Ru(CH2CHCHCH2)(CO)2···NH3 precursor complex on the gas-phase oxidative-addition pathway to RuH(CH2CHCHCH2)(NH2)(CO)2, singlet state / r2SCAN-D4//ωB97X-D3(BJ) (remark: not checked against measurements) / H_rel (298 K, separated reactants as zero): -100.7 kJ mol⁻¹
reactant complex of the gas-phase abstraction Cu(dmap)2 + H → Cu(CH3N(CH3)CHCH(CH3)O)(dmap) + H2, singlet; dmap: 1-dimethylamino-2-propoxide / ωB97M-V//ωB97X-D3(BJ) (remark: not checked against measurements) / H_rel (298 K, separated reactants as zero): -63.4 kJ mol⁻¹